Crystal	Symmetry	System	Functional	Remark	Maximum eigenvalue of the atom's 3×3 on-site Hessian block (all other atoms frozen) [eV/Å²]	on-site force constant along the intermediate principal axis (all other atoms fixed) [eV/Å²]	Smallest eigenvalue of the on-site force-constant matrix with all other atoms held fixed [eV/Å²]
beta-gallium sesquioxide	#12	Li-on-Ga substitution (Li(Ga)), charge 0, at a 4-fold site of Ga, Cs symmetry, atom: the defect's Li, with 4 O as neighbours	r²SCAN	-	7.47	5.78	4.89
A-lanthanum sesquioxide	-	N–N complex (N(O)–N(O)), charge +3, at a 4-fold site of O, C2h symmetry, atom: one of the defect's two N, with 1 N and 4 La as neighbours	r²SCAN	-	92.0	7.87	2.17
ferroelectric orthorhombic hafnium(IV) oxide	-	Si-on-Hf substitution (Si(Hf)), charge -1, C1 symmetry, atom: the defect's Si, with 3 O as neighbours	r²SCAN	-	30.0	24.9	18.3
C-type yttrium sesquioxide	-	Al–O complex (Al(Y)–O(i)), charge +2, C1 symmetry, atom: the defect's Al, with 5 O as neighbours	r²SCAN	-	25.1	18.5	13.6
4H-carborundum	-	C–P complex (C(Si)–P(Si)), 4H polytype, charge -1, C1 symmetry, atom: the defect's C, with 3 C as neighbours	r²SCAN	further local modes may be missing	25.3	24.2	9.95
zinc-blende SiGe	-	P–P complex (P(Ge)–P(Si)), an ordered alloy, charge 0, C3v symmetry, atom: the defect's P nearest to Ge, with 3 Ge as neighbours	r²SCAN	-	12.1	12.1	4.81
cubic diamond (carbon)	-	S–S complex (S(C)–S(C)), charge +2, C3v symmetry, atom: the defect's S with the longer distance to its nearest C, with 3 C and 1 S as neighbours	r²SCAN	-	50.1	49.1	34.9
zinc-blende gallium monoarsenide	#216	Be–vacancy complex (Be(Ga)–V(Ga)), charge -1, Cs symmetry, atom: the defect's Be, with 4 As as neighbours	r²SCAN	the ground state's spin is unsure; a nearby empty level may soften the modes too much	6.93	6.75	5.73
hexagonal gallium mononitride	-	B–Li complex (B(Ga)–Li(i)), charge +1, Cs symmetry, atom: the defect's B, with 4 N and 1 Li as neighbours	r²SCAN	-	23.0	13.4	10.3
zircon (ZrSiO4)	-	P-on-Si substitution (P(Si)), charge -1, Cs symmetry, atom: the defect's P, with 3 O and 1 Si as neighbours	r²SCAN	-	60.3	38.8	36.3
rutile GeO2	P42/mnm	N on O's site next to interstitial H, charge 0, Cs symmetry, atom: the defect's N, with 1 H and 3 Ge as neighbours	r²SCAN	-	49.4	32.8	24.9
alpha-Al2O3	R-3c	N on O's site next to N on O's site, charge +1, C1 symmetry, atom: one of the defect's two N, with 1 N and 3 Al as neighbours	r²SCAN	-	27.6	20.8	18.2
zinc-blende gallium(III) antimonide	#216	Si–H complex (Si(Sb)–H(i)), charge 0, C3v symmetry, atom: the defect's Si, with 1 H and 3 Ga as neighbours	r²SCAN	-	13.8	11.6	11.5
rhombohedral perovskite lanthanum aluminium oxide	-	N–N complex (N(O)–N(O)), charge +1, C1 symmetry, atom: one of the defect's two N, with 1 N, 2 Al and 4 La as neighbours	r²SCAN	-	31.2	17.0	8.50
diamond-cubic germanium	#227	P–P complex (P(Ge)–P(Ge)), at the measured lattice, charge 0, D3d symmetry, atom: one of the defect's two P, with 3 Ge and 1 P as neighbours	r²SCAN	a nearby empty level may soften the modes too much; the cell may be too small; may depend on the cell's size and k-points	11.5	11.5	2.76